At the harmonic transition-state theory on rev-vdW-DF2 level, the reaction cyclo[CCCHCHCHCH]* → cyclo[CCCCHCHCH]* + H* on Al-terminated Al3Ti(110) (remark: this method missed its lab check on barriers) shows a log10 kf(200 °C) in s⁻¹ of -2.0, a log10 kf(300 °C) in s⁻¹ of 0.7, a log10 kf(400 °C) in s⁻¹ of 2.5 and a log10(k_rev/s⁻¹) at 300 °C, per site at unit coverages of 4.4.
According to GGA-PBEsol, rutile TiO2 with 1 Hf for Ti in 8 formula units ((110) film at -2% biaxial strain, space group C2/m, the ideal rutile cell's axes a ≤ b) (remark: the same calculation in r2SCAN+rVV10 missed its lab check; for one orientation of the dopants; r2SCAN+rVV10 missed a lab check of how strain shifts anatase's soft mode; undoped rutile TiO2 comes out much too soft) has an a-axis soft-mode frequency of 69 cm⁻¹, a soft-mode frequency along the b axis of 69 cm⁻¹, a soft-mode frequency along the c axis of 189 cm⁻¹, a soft-mode dielectric strength normalised to the sum over all polar phonons (E ∥ a) of 0.11, a soft-mode fraction of the ionic dielectric tensor component ε_ion,bb of 0.11 and a Δε_soft/ε_ion along c of 0.69.
According to HSE, Be(Si) in quartz (silicon dioxide) (P3221, No. 154) has a zero-phonon line for electron capture in charge state -1 of 4.39 eV, a Franck-Condon shift dFC for capture of an electron by a center of charge -1 of 1.59 eV, an average vibrational quantum for electron capture by a centre of charge -1 of 98 meV, a HR factor S, lower limit (e⁻ capture, charge state -1) of 16.1, a classical energy barrier to non-radiative electron capture by the defect in charge state -1 of 1.24 eV and a peak photon energy emitted if electron capture by the -1 charge state is radiative of 2.81 eV.
According to r²SCAN+rVV10, atomic O adsorbed on bare anatase TiO2(101) (coverage 0.86 per nm²) (remark: not checked against measurements) has an Ead (negative values indicate attraction to the surface) of -2.15 eV and an energy of adsorption from half an isolated O2 molecule of 0.68 eV.
At the ωB97M-V//ωB97X-D3(BJ) level, gaseous ZrCl4(NMe3) (name: tetrachloro(trimethylamine)zirconium) (remark: not checked against measurements) shows an ionization energy without geometry relaxation of 10.64 eV, an AIE (cation is a loosely bound fragment complex) of 8.48 eV, a vertical electron affinity EA_v of 0.86 eV, an adiabatic EA of 1.33 eV and a vertical detachment energy (VDE) of the anion of 1.65 eV.
According to CCSD(T)//ωB97X-D3(BJ), the dipolar dissociation (DD) channel e⁻ + CFBr2 → F⁻ + [CBr2]⁺ + e⁻ (gas phase) (remark: not checked against measurements) has a thermochemical threshold at 0 K of 9.62 eV.
At the rev-vdW-DF2//r²SCAN+rVV10 level, the reaction Cl* + H* → HCl(g) (recombinative desorption; both atoms leave one Si atom) with both atoms from the first of two neighbouring top atoms that aren't dimerised (SiH-Cl and SiH-H) on otherwise H-covered Si(001)-2×1 at ε∥ = +3.0% (2.51 nm² slab cell) (remark: not checked against measurements) shows a net reaction energy to the desorbed, separated products of 2.33 eV, an energy change of reaction up to the adsorbed products of 2.05 eV and a desorption energy of the gaseous product of 0.28 eV.
At the r²SCAN+rVV10 level, a single Ru adatom on Ag-substituted Cu(100) (Ag in 1/4 of the top layer) (remark: the adatom is metastable, as it's lower once it enters or rearranges the surface; the added element's arrangement is assumed) shows an energy change on swapping places with a surface atom of -0.571 eV.